PBEsol run on SrC2 (C2/m) finished: E − E(P-1, form 1) = -5.150 meV per atom